Simulation summary

Calculations on BaZrS3 in P63/mmc with DFT (PBE) yield a lowest ω_opt(Γ) (< 0 if imaginary) of -56.08 cm-1.
With DFT (PBE), we obtain for cinnabar mercuric telluride a lowest ω_opt(Γ) (< 0 if imaginary) of 15.21 cm-1.
With DFT (PBE), we obtain for wurtzite indium(III) antimonide (+1.6% (0001) biaxial strain) a lowest ω_opt(Γ) (< 0 if imaginary) of 30.17 cm-1.
Calculations on GeSi5 in P3m1 (at 3 GPa) with DFT (PBE) yield a lowest ω_opt(Γ) (< 0 if imaginary) of 61.44 cm-1.
With PET-OMAD-S (machine-learned potential), we obtain for ordered Sn0.5Ge0.5O2 in #119 a lowest ω_opt(Γ) (< 0 if imaginary) of 144.7 cm-1.
Calculations on ZrMg3 in #221 (fixed ZrCd3 cell) with PET-OMat-S (machine-learned potential) yield a lowest ω_opt(Γ) (< 0 if imaginary) of 195.1 cm-1.
With SevenNet-0 (machine-learned potential), we obtain for AuTaO4 in #13 a lowest ω_opt(Γ) (< 0 if imaginary) of 35.79 cm-1.
With PBE+D3(BJ), we obtain for CdSnPBi in #160 a lowest ω_opt(Γ) (< 0 if imaginary) of 34.81 cm-1.